{"formula": "aluminium monosulfide (AlS)", "sg": "P6₃/mmc", "case": "constrained to the GaS lattice", "xc": "sX-LDA", "lowest optical phonon at the zone centre (negative if imaginary) [cm⁻¹]": 28.65}
{"formula": "Hg₂Zn₄S₅Se", "sg": "R3m", "xc": "hybrid DFT (HSE06)", "lowest optical phonon at the zone centre (negative if imaginary) [cm⁻¹]": 23.62}
{"formula": "AgCuZnPbSe₄", "sg": "I-4", "xc": "PET-OMat-S (machine-learned potential)", "lowest optical phonon at the zone centre (negative if imaginary) [cm⁻¹]": 44.57}
{"formula": "MoSSe", "sg": "Cm", "case": "+2.25% biaxial strain in (100), no Poisson relaxation", "xc": "GFN1-xTB (tight binding)", "remark": "doubtful: it relaxed to a cell whose proportions differ from the given one's by over 8%", "lowest optical phonon at the zone centre (negative if imaginary) [cm⁻¹]": 90.31}
{"formula": "antiperovskite Ca3SnO", "sg": "Pm-3m", "xc": "AM05+SOC", "remark": "doubtful", "lowest optical phonon at the zone centre (negative if imaginary) [cm⁻¹]": 115.1}
{"formula": "SnPtS₂TeSe", "sg": "C2/m", "case": "under uniaxial strain of -2.4% in the [010] direction", "xc": "r2SCAN+D3(BJ)", "lowest optical phonon at the zone centre (negative if imaginary) [cm⁻¹]": 69.49}
{"formula": "TiMo₂TaSi₄", "sg": "Pmm2", "xc": "DFT (r2SCAN)", "lowest optical phonon at the zone centre (negative if imaginary) [cm⁻¹]": 55.40}
{"formula": "FrKF₂", "sg": "R-3m", "case": "-3.6% (0001) biaxial strain", "xc": "DFT-PBEsol", "lowest optical phonon at the zone centre (negative if imaginary) [cm⁻¹]": 65.10, "mean electronic relative permittivity": 2.471, "long-wavelength refractive index (mean over directions)": 1.572, "birefringence (extraordinary less ordinary index)": -0.044}